Formula, Case, Functional, "Ga–Ga distance for the bond formed in the reaction, in the product [Å]", Product-state bond length of the newly formed Ga–H bond [Å]
hydrogen-covered GaN(0001), "reaction GaH(g) + H* → GaH2* (insertion in a surface bond) at a surface Ga atom, H on three top atoms in four, 1.05 nm² cell", r2SCAN+rVV10, 2.44, 1.55